* Ag8NiS8Sn3Te4 in Cm: r²SCAN+rVV10 net spin moment 0.00 μ_B/atom
* HfCuSi2 in P4/nmm: GGA-PBEsol net spin moment 0.00 μ_B/atom
* K2Pb2Ge2O7 in P-3: r²SCAN net spin moment 0.00 μ_B/atom
* Al2Fe3Ga in P63/mmc: r²SCAN net spin moment 0.00 μ_B/atom